Within DFT (PBE), ordered Ge0.5Sn0.5N [R-3m, No. 166] is found to have a formation energy of 0.63 eV/atom.
Within BLYP, InAs [P6_3/mmc, No. 194] is found to have a formation energy of 0.04 eV/atom. Experiment gives InAs (ZnS type, F-43m) a formation enthalpy of -57.7 kJ/mol, or -0.299 eV/atom (298 K).
GaAlAs2 [P3m1] was studied in r2SCAN meta-GGA, where its formation energy equals -0.54 eV/atom.
Sc4Mn2Pb5 [Ibam] was studied in DFT (PBE), where its formation energy equals -0.15 eV/atom.
Within DFT (PBEsol), BiTaO4 [Cmmm, No. 65] is found to have a formation energy of -2.12 eV/atom.
CaTiN2 [P-6m2] was studied in DFT (PBE), where its formation energy equals -0.87 eV/atom.
Within PBE+U, Sr2CuFe2O5 [Immm, No. 71] is found to have a formation energy of -2.03 eV/atom.
Mn4Ni3Pd [Im-3m] was studied in MACE-MPA-0 (machine-learned potential), where its formation energy equals -0.07 eV/atom.
Mn8PdSi2Sb4 [I-42m, No. 121] was studied in DFT (PBE), where its formation energy equals -0.11 eV/atom.
β-Sn3N4 was studied in PBE+D3(BJ), where its formation energy equals 0.21 eV/atom.
Within PET-OMat-S (machine-learned potential), ordered Ge1.5Si1.5N4 [C2, No. 5] is found to have a formation energy of -0.55 eV/atom.
La2FeHfS6 [Fm-3m, No. 225] was studied in DFT (PBEsol), where its formation energy equals -1.48 eV/atom.
BaSrHgAs2 [P3m1] was studied in PET-MAD-S 1.6 (machine-learned potential), where its formation energy equals -0.95 eV/atom.
Within DFT-LDA, MgCd6O7 [C2/m, No. 12] is found to have a formation energy of -1.57 eV/atom.
Hf2VWSi4 [Pmmm] was studied in r2SCAN meta-GGA (remark: doubtful: it includes the strain energy of another functional's geometry), where its formation energy equals -0.18 eV/atom.
Tl2AgTiF6 [Fm-3m, No. 225] was studied in SevenNet-l3i5 (machine-learned potential), where its formation energy equals -2.30 eV/atom.
TlAlZr2O6 [Amm2] was studied in DFT (PBEsol), where its formation energy equals -2.68 eV/atom.
Within r²SCAN+rVV10, Ti3Se2Te4 [P3m1, No. 156] (remark: doubtful: it includes the strain energy of another functional's geometry) is found to have a formation energy of -0.97 eV/atom.
A nanosheet of SnSe2 was studied in SevenNet-0 (machine-learned potential), where its formation energy equals -0.38 eV/atom.
BaLu2Hf [P-6m2] was studied in DFT (PBEsol), where its formation energy equals 0.24 eV/atom.
Cu2CoAl [P3m1] was studied in PET-OMat-S (machine-learned potential), where its formation energy equals -0.03 eV/atom.
cubic ReO3 [Pm-3m, No. 221] (R-3c before relaxation) was studied in MACE-MPA-0 (machine-learned potential), where its formation energy equals -1.81 eV/atom. In the lab, ReO3 (Pm-3m) shows a formation enthalpy of -605 kJ/mol, or -1.568 eV/atom (298 K).
TaMo2 [Fmmm, No. 69] was studied in r2SCAN meta-GGA (remark: doubtful: it includes the strain energy of another functional's geometry), where its formation energy equals -0.09 eV/atom.
Within PBE+SOC, Mg6S3Se2Te [Cm, No. 8] (remark: doubtful: it includes the strain energy of another functional's geometry) is found to have a formation energy of -1.27 eV/atom.